r2SCAN, against HSE06's band edges run on Y₃ScO₆ in Ia-3, no. 206, Mg atom occupying a Sc lattice site finished: defect's acceptor level, above the valence-band top = 1.03 eV, defect's deepest level, from the nearer band edge = 1.03 eV, peak of the defect's emission = 3.11 eV, defect's classical barrier to capture = 1.97 eV